At the DFT (r2SCAN) level, monoclinic Sr4RhTi3O12 [C2/m] shows an avg. Bader charge (Sr) of 1.63 e, an avg. Bader charge (Rh) of 1.67 e, an avg. Bader charge (Ti) of 2.32 e and an avg. Bader charge (O) of -1.26 e.

At the DFT (r2SCAN) level, orthorhombic Hf3Co2Si3 [Cmcm] shows an avg. Bader charge (Hf) of 1.48 e, an avg. Bader charge (Co) of -0.79 e and an avg. Bader charge (Si) of -0.95 e.

At the r2SCAN+U level, YAc2MoO6 [P21/c] shows an avg. Bader charge (Y) of 2.17 e, an avg. Bader charge (Ac) of 2.25 e, an avg. Bader charge (Mo) of 1.92 e and an avg. Bader charge (O) of -1.43 e.

According to r2SCAN+U, rhombohedral Ag2Mn(BO3)2 [R-3] has an avg. Bader charge (Ag) of 0.70 e, an avg. Bader charge (Mn) of 2.08 e, an avg. Bader charge (B) of 2.42 e and an avg. Bader charge (O) of -1.39 e.

According to r2SCAN+rVV10, monoclinic TlBiP2Se6 [P21/c] has an avg. Bader charge (Tl) of 0.60 e, an avg. Bader charge (Bi) of 1.20 e, an avg. Bader charge (P) of 0.41 e and an avg. Bader charge (Se) of -0.43 e.

At the r2SCAN+U level, monoclinic NaAg2CrCl6 [P21/c] shows an avg. Bader charge (Na) of 0.89 e, an avg. Bader charge (Ag) of 0.64 e, an avg. Bader charge (Cr) of 1.67 e and an avg. Bader charge (Cl) of -0.64 e.

According to DFT (r2SCAN), monoclinic SrGe(AsO4)2 [C2/m] has an avg. Bader charge (Sr) of 1.72 e, an avg. Bader charge (Ge) of 2.64 e, an avg. Bader charge (As) of 2.85 e and an avg. Bader charge (O) of -1.26 e.

At the DFT (r2SCAN) level, monoclinic Ca3PuHf2N6 [C2/m] shows an avg. Bader charge (Ca) of 1.44 e, an avg. Bader charge (Pu) of 1.98 e, an avg. Bader charge (Hf) of 2.36 e and an avg. Bader charge (N) of -1.83 e.

At the r2SCAN+rVV10 level, trigonal InSnSe [P-3m1] shows an avg. Bader charge (In) of 0.85 e, an avg. Bader charge (Sn) of -0.07 e and an avg. Bader charge (Se) of -0.78 e.

According to DFT (r2SCAN), Ta6NiRu5 [Immm] has an avg. Bader charge (Ta) of 1.14 e, an avg. Bader charge (Ni) of -0.69 e and an avg. Bader charge (Ru) of -1.23 e.

At the r2SCAN+rVV10 level, rhombohedral titanium ditelluride (TiTe2) [R-3m] shows an avg. Bader charge (Ti) of 1.49 e and an avg. Bader charge (Te) of -0.74 e.

According to DFT (r2SCAN), cubic barium yttrium tantalate (Ba2YTaO6) [Fm-3m] has an avg. Bader charge (Ba) of 1.59 e, an avg. Bader charge (Y) of 2.21 e, an avg. Bader charge (Ta) of 3.00 e and an avg. Bader charge (O) of -1.40 e.